Calculated properties

Co<sub>3</sub>IrPd<sub>4</sub> in R-3m, rhombohedral
functional: r2SCAN
formation energy: 0.02 eV per atom

AlIr<sub>2</sub>V in Fm-3m, cubic
functional: r2SCAN
magnetic moment per atom: 0.00 μB/atom

CNTi<sub>2</sub> in P4/mmm, tetragonal
functional: r2SCAN
magnetic moment per atom: 0.00 μB/atom

CuHfRbS<sub>3</sub> in Cmcm, orthorhombic, H interstitial (H<sub>i</sub>)
functional: r²SCAN, against HSE06's band edges
donor ionisation energy (E<sub>C</sub> − E<sub>D</sub>): 0.50 eV
acceptor level above the VBM: 1.16 eV
deepest defect transition level, from the nearer of the VBM and CBM: 0.50 eV

Sb3AsS4Br4 in P1
functional: r²SCAN+rVV10
magnetic moment per atom: 0.00 μB/atom

Cu2InGaTe2Se2 in C2, neutral Cu vacancy, Cu-rich
functional: r²SCAN+rVV10
formation energy: 0.08 eV

In<sub>2</sub>NiY in I4mm, tetragonal
functional: PBEsol
shear modulus μ: 50 GPa
elastic modulus: 128 GPa

ordered Cd<sub>0.25</sub>Zn<sub>0.75</sub>Te in I-42m, tetragonal
functional: r2SCAN
bulk modulus: 47 GPa

PbSb2(PO4)2(P2O7)2 in R-3
functional: r²SCAN+rVV10
bulk modulus: 58 GPa

LaO<sub>4</sub> in Pcca, orthorhombic
functional: HSE06
calculated E<sub>gap</sub>: 2.71 eV

C<sub>12</sub>Hf<sub>3</sub>V<sub>11</sub> in R-3, rhombohedral
functional: r2SCAN
formation energy: -0.65 eV per atom

CdCuMg<sub>14</sub>O<sub>16</sub> in Pmmm, orthorhombic
functional: PET-OMat corrected by r²SCAN+U, by classical dynamics
remark: an upper limit
log₁₀ D<sub>tr</sub> of O (or upper bound) at 1200 K for a vacancy fraction of 2% on its sublattice (classical MD, DFT-corrected potential): -8.39 cm²/s
base-10 logarithm of the partial ionic conductivity of oxygen at 1200 K with 2% of O sites unoccupied (value or upper bound): -2.92 log₁₀ of S/cm

In<sub>3</sub>KSe<sub>4</sub>Te<sub>2</sub>Tl<sub>2</sub> in I4/mcm, tetragonal
functional: r²SCAN+rVV10
formation energy: -0.74 eV per atom

Al(NH3)PO4 in P3
functional: r²SCAN+rVV10
density ρ: 2.02 g/cm3
E<sub>compound</sub> − E<sub>competing</sub> phases: 34 meV per atom
E<sub>coh</sub> per atom: 4.91 eV per atom

Ag<sub>2</sub>F<sub>8</sub>Sn in C2/m, monoclinic
functional: r2SCAN
density ρ: 5.24 g/cm3
E<sub>compound</sub> − E<sub>competing</sub> phases: 33 meV per atom
E<sub>coh</sub> per atom: 3.36 eV per atom

Ge<sub>2</sub>Hf in P4/nmm, tetragonal
functional: r2SCAN
bulk modulus: 119 GPa